| formula | symmetry | case | theory | volume [Å³ per atom] |
|---|---|---|---|---|
| PtNiGeSi | Pmm2 | at 7.5 GPa | HSE | 13.2 |